[r2SCAN+rVV10] MoS2 [P63/mmc], polytype 2H, tensile axis [0001], other σ_ij = 0: Young's modulus E in the linear elastic regime = 47 GPa
[r2SCAN] Sn [I41/amd], white-tin-type structure, in tension along [100], other stresses relaxed: Young's modulus E in the linear elastic regime = 45 GPa